Computed values

| Formula | Space group | Case | experimental value | Functional | Remark | Result |
|---|---|---|---|---|---|---|
| Pb5S2SeTe2 | I4mm | - | - | HSEsol | doubtful: the cells may differ in a second way, such as a distortion that only some of them made, so their differences needn't come from the stated change | calculated minimum direct band gap 0.942 eV |
| Kr | P63/mmc | - | Kr (solid, Fm-3m): band gap 11.61 eV | HSE06+D3 | - | calculated minimum direct band gap 8.647 eV; arithmetic mean of the Voigt and Reuss shear moduli 0.95 GPa; aggregate Young's modulus Y (VRH) 2.41 GPa; energy relative to fcc 0.44 meV/atom; Hill-averaged Poisson ratio 0.265 |
| CdO | Fm-3m | - | smallest direct gap 2.3 eV (rock salt) | hybrid DFT (HSE06) | - | calculated minimum direct band gap 2.167 eV |
| Pb4Sn3Te7 | R3m | -1.2% biaxial strain parallel to (0001) | - | DFT (r2SCAN) | - | calculated minimum direct band gap 0.576 eV |
| BAl6P2As5 | Imm2 | -0.5% biaxial strain parallel to (001) | - | hybrid DFT (HSE06) | - | calculated minimum direct band gap 1.462 eV |
| Ga3AlN3P | R3m | -1% biaxial strain parallel to (0001) | - | B3PW91 | - | calculated minimum direct band gap 1.272 eV |
| CO2 | Pbcn | pressurized to 3 GPa | - | DD-r2SCANH | - | calculated minimum direct band gap 11.69 eV |
| C4H16Cl6N2Pt | Immm | at 4 GPa | - | HSE06+D3 | - | calculated minimum direct band gap 3.506 eV |
| CdBe3Se2Te2 | R3m | - | - | hybrid DFT (HSE06) | - | calculated minimum direct band gap 2.724 eV |
| Br | Cmce | pressurized to 2 GPa | - | r2SCANh | - | calculated minimum direct band gap 2.640 eV |
| Ag3AuO6 | P1 | - | - | hybrid DFT (HSE06) | - | calculated minimum direct band gap 1.932 eV |
| Mg7Se5Te2 | R3m | uniaxial strain ∥ [11-20]: -1% | - | PBEsol+D3 | - | calculated minimum direct band gap 1.545 eV |
| SrCu2S2 | P-3m1 | - | - | r2SCAN50 | - | calculated minimum direct band gap 4.991 eV |
| Cd3Zn3S4Se2 | C2/m | - | - | N12-SX | - | calculated minimum direct band gap 1.051 eV |
| C8H6N2S6 | P21/c | - | - | DFT (LDA) | - | calculated minimum direct band gap 0.678 eV |
| C22H8S6 | P-1 | at 0.5 GPa | - | rVV10 | doubtful: the cell isn't fully relaxed | calculated minimum direct band gap 0.885 eV |
| chalcopyrite LiInS2 | I-42d | - | LiInS2 (Pna21): band gap 3.6 eV | hybrid DFT (HSE06) | - | calculated minimum direct band gap 3.312 eV |
| CsHS | P21/m | - | - | vdW-DF2 | - | calculated minimum direct band gap 2.773 eV |
| Sn3HfS3Se5 | P3m1 | +2% biaxial strain in (0001), no Poisson relaxation | - | r2SCAN+rVV10 | - | calculated minimum direct band gap 1.408 eV |
| ZrSe3 | P21/m | +1.6% uniaxial strain along [001] | - | rev-vdW-DF2 | doubtful: the gap is so narrow that the bands may be crossed or inverted | calculated minimum direct band gap 0.487 eV |
| BiSbO2Se | Cmmm | -1.5% biaxial strain parallel to (001) | - | B3PW91 | - | calculated minimum direct band gap 2.041 eV |
| LaAlOSe2 | P4/nmm | - | - | DFT (r2SCAN) | - | calculated minimum direct band gap 1.706 eV |
| Cu2ZnSiS2Se2 | Fmm2 | pressurized to 8 GPa | - | hybrid DFT (HSE06) | - | calculated minimum direct band gap 2.367 eV |
| Cs2ScI5 | P4/mmm | uniaxial strain ∥ [001]: +1.5% | - | DFT (LDA) | - | calculated minimum direct band gap 1.908 eV |
| Pb7S3SeTe3 | R3m | -4.5% biaxial strain parallel to (10-10) | - | DFT (r2SCAN) | - | calculated minimum direct band gap 0.477 eV |
| Mg3Sn2Se2Te3 | C2/m | - | - | hybrid DFT (HSE06) | - | calculated minimum direct band gap 1.209 eV |
| CrVO4-type InVO4 | - | - | - | DSH | - | calculated minimum direct band gap 6.437 eV |
| Cd5HgS5Te | P3m1 | pressurized to 4 GPa | - | DFT (r2SCAN) | doubtful: the gap is so narrow that the bands may be crossed or inverted | calculated minimum direct band gap 0.015 eV |
| BNH2 | P43212 | at 1 GPa | - | HISS | - | calculated minimum direct band gap 7.230 eV; directionally averaged hole effective mass (harmonic mean) 5.209 m₀ |
| CsPbCl3 | Pm-3m | fixed CsPbBr3 cell | - | HSE06@PBE | - | calculated minimum direct band gap 3.218 eV |
| HfRe2S3Se2Te | Cm | -2.4% biaxial strain in (001), no Poisson relaxation | - | PBE0 | doubtful: the step to a band edge, which was taken from another method's bands, may not hold here | calculated minimum direct band gap 2.159 eV |
| CdPb4Se5 | I4/mmm | +2% biaxial strain in (110), no Poisson relaxation | - | hybrid DFT (HSE06) | - | calculated minimum direct band gap 1.211 eV; directionally averaged hole effective mass (harmonic mean) 0.222 m₀; strain-induced change in total energy 7.325 meV/atom; mean in-plane stress σ∥ (positive = tensile) 1.859 GPa |